Computed values

NiPt6Co5 [Immm] | MACE-MPA-0 (machine-learned potential) | bulk modulus 233 GPa
MgHf2In3 [Cmmm] | PET-OMAD-S (machine-learned potential) | bulk modulus 84 GPa
MgCdZn2S4 [P3m1] | PET-OMat-S+D3(BJ) (machine-learned potential) | bulk modulus 66 GPa
ScSiTe3 [P-31m] | rev-vdW-DF2 | bulk modulus 26 GPa
Cu2AuRh [P4/mmm] | PET-OMAD-S (machine-learned potential) | bulk modulus 176 GPa
Ni2Co2Fe [R3m] | MACE-MPA-0 (machine-learned potential) | bulk modulus 184 GPa
CoW2Mo3Ta6 [Immm] | EAM (force field) | bulk modulus 205 GPa
Ga2Zn2Au5 [C2/m] | PBEsol | bulk modulus 103 GPa
HgZn3SSe3 [Pm] | MACE-MPA-0 (machine-learned potential) | bulk modulus 54 GPa
Nb5Pt4Cu [P4/mmm] | PBEsol | bulk modulus 238 GPa
In5Rh6La [Cmmm] | MACE-MPA-0 (machine-learned potential) | bulk modulus 127 GPa
Zr2Ag2InSn3 [Fmmm] | HSE06 | bulk modulus 93 GPa
Sc2GeO5 [C2/c] | PBEsol | bulk modulus 149 GPa
Zn9CaSr2 [C2/m] | SevenNet-l3i5 (machine-learned potential) | bulk modulus 46 GPa
MnAgCuSiS4 [I-4] | PBEsol | bulk modulus 79 GPa
ZnCd2Te3 [C2] | bond-order (force field) | bulk modulus 41 GPa
IrMoNbZr [F-43m] | vdW-DF3-opt2 | bulk modulus 218 GPa
Au2KRbS2 [Amm2] | SevenNet-0 (machine-learned potential) | bulk modulus 9 GPa
GaYI4 [C2/m] | LDA | bulk modulus 18 GPa
CoTiSi4 [R-3m] | SevenNet-l3i5 (machine-learned potential) | bulk modulus 121 GPa
Sn2CdMgO6 [R3] | SevenNet-0 (machine-learned potential) | bulk modulus 132 GPa
Cr4Ga [I4/m] | PBEsol | bulk modulus 244 GPa
Al2Ga8N4As3P3 [Pm] | SevenNet-l3i5 (machine-learned potential) | bulk modulus 88 GPa
Mo4Nb3 [R-3] | MACE-MPA-0 (machine-learned potential) | bulk modulus 265 GPa